DFT results

When InZnAsSe (R3m) is calculated with r2SCAN+rVV10, the formation energy is -0.54 eV per atom.
We ran r2SCANh on MoLaO₄ (P2₁/c) and found that its electronic permittivity is 5.49, its lowest optical vibration at Γ is 67 cm⁻¹ and its highest vibration at Γ, with the longitudinal shift is 869 cm⁻¹.
When PtZn₃Nd₄Ba₄O₁₅ (P6₃mc) is calculated with r2SCAN+rVV10, the formation energy is -2.76 eV per atom.
When the (130) face of IrSc₃O (Cmcm) is calculated with DFT-r2SCAN, the work function is 3.59 eV.
When TlIBr (I4/mmm) is calculated with DFT-HSE06, the computed band gap is 2.33 eV.
We ran r2SCAN+U on SnMnCaO₄ (Pmc2₁) and found that its volume is 12.2 Å³ per atom.
When LiKTe (P4/nmm) is calculated with DFT-r2SCAN, the net magnetic moment is 0.00 μB per atom.
We ran r2SCAN+rVV10 on ZnYPO (R3̄m) and found that its net magnetic moment is 0.00 μB per atom.
When GaCd₂AgTe₄ (Cm) is calculated with HSE06 with spin-orbit coupling where it matters, at 300 K, the density-of-states mass of the electrons in HSE06 is 0.09 mₑ.
When In₃AgP₂Te₂ (P4̄m2) is calculated with DFT-r2SCAN, the Debye mean of the sound speeds is 2.18 km/s, the highest sound speed in any direction is 4.07 km/s, the lowest sound speed in any direction is 1.60 km/s, the acoustic impedance of a polycrystal is 20.9 MRayl and the least lattice thermal conductivity at 300 K by Cahill's model is 0.44 W/(m K).
When IrTi₅ (Cmmm) is calculated with DFT-r2SCAN, the bulk modulus is 137 GPa.
When RaSi₂O₅ (C2/c) is calculated with DFT-r2SCAN, the electrons' distance to the next band at their edge is 1.35 eV, the holes' least distance to the next band, among the states near their edge is 0.00 eV, the hole mass in the lightest direction is 4.93 mₑ, the distance from the holes' edge to the other spin's is 0.00 eV and the holes' distance to the next band at their edge is 0.17 eV.
We ran DFT-r2SCAN on InMgLi (P6₃/mmc) and found that its width of the hyperbolic range of photon energy is 0.00 eV, its chroma C* is 4, its lightness L* is 89, its redness a* is -1, its yellowness b* is 4 and its least plasma energy over polarisations is 6.12 eV.
We ran DFT-r2SCAN on inverse spinel Ga₂NiO₄ (Imma) and found that its net magnetic moment is 0.00 μB per atom.
When Ga4BiSb3 (P-43m) is calculated with r2SCAN+rVV10, the width of the hyperbolic range of photon energy is 0.00 eV, the chroma C* is 3, the lightness L* is 71, the redness a* is 2, the yellowness b* is 3 and the share of sunlight that a flat surface absorbs is 56 %.
When MgCs₄F₆ (R3̄c) is calculated with r2SCAN+rVV10, the net magnetic moment is 0.00 μB per atom.
When CuY₃SiSe₇ (P6₃) is calculated with an optimally tuned hybrid with spin-orbit coupling, the computed band gap is 2.69 eV.
When SrCdGa4O8 (Imm2) is calculated with DFT-r2SCAN, the lattice thermal conductivity in its best direction at 300 K by the Boltzmann equation in r2SCAN is 1.48 W/(m K).
When NbTaSe (P4/nmm) is calculated with r2SCAN+rVV10, harmonic, the lowest phonon among the waves that double the cell (negative if imaginary) by r2SCAN is 23 cm⁻¹, the highest phonon at Γ without the LO shift by r2SCAN is 225 cm⁻¹, the lowest optical phonon at Γ (negative if imaginary) by r2SCAN is 52 cm⁻¹, the mean phonon frequency by r2SCAN is 160 cm⁻¹, the zero-point energy by r2SCAN is 29.8 meV per atom and the ratio of the lowest phonon gap's upper edge to its lower (1 if there is no gap) by r2SCAN is 1.
When GaHf₃O (Cmcm) (wavelength: 555, thickness: 200) is calculated with PBEsol, from the optical spectrum, the plasma energy of the free electrons is 3.66 eV.
When zinc-blende GeC is calculated with DFT-r2SCAN, the density is 5.90 g/cm³, the energy above competing phases is 368 meV/atom and the cohesive energy is 5.38 eV/atom.
When GaIn₂Cu₃Te₆ (C2) is calculated with DFT-HSE06, the computed least direct gap is 1.14 eV, the density is 5.87 g/cm³ and the energy above competing phases is 3 meV/atom.
We ran r2SCAN, from the Fermi surface on Pb₃Au (I4̄2m) and found that its mean plasma frequency is 3.88 eV.
When InMg₂N (P6₃/mmc) is calculated with DFT-r2SCAN, the free path beyond which half of the heat is carried at 300 K by the Boltzmann equation in r2SCAN is 11.4 nm and the share of the heat-carrying phonons' scattering that is by four-phonon collisions at 300 K by the Boltzmann equation in r2SCAN is 12.2 %.